DFT results

Crystal & Space group & Theory & Surface energy [J/m²] \\
\hline
NbO3Tl(010) surface & P1, no. 1 & r2SCAN meta-GGA & 0.65 \\
Ba2O8Pt3(100) surface & C2/m, no. 12 & r2SCAN meta-GGA & 0.63 \\
OSc2Sn(10-10) surface & P3_121, no. 152 & r2SCAN meta-GGA & 1.10 \\
CaLiMg3N3(10-17) surface & R3m, no. 160 & r2SCAN+rVV10 & 1.34 \\